DFT results

Crystal & Space group & Case & Method & Unpaired electron count at charge +4 & Unpaired electron count at charge +3 & Unpaired electron count at charge +2 & Unpaired electron count at charge +1 & Unpaired electron count at charge 0 \\
\hline
3C-silicon carbide & No. 216 & Mg substitutional on C ($\mathrm{Mg_{C}}$) & r2SCAN & 0.0 & 1 & 0.0 & 1 & 0.0 \\